Formula & Case & Functional & q$_{Bader}$(ads) [e] & ΔΦ$_{ads}$ [eV] & Highest harmonic vibrational frequency of the adsorbate [1/cm] \\
\hline
NO adsorbed at Ru(0001) with 1.9 nm⁻² of pre-adsorbed chd & 1.59 nm² cell, chd: 1,3-cyclohexadiene & rev-vdW-DF2 & -0.79 & 0.18 & 1308 \\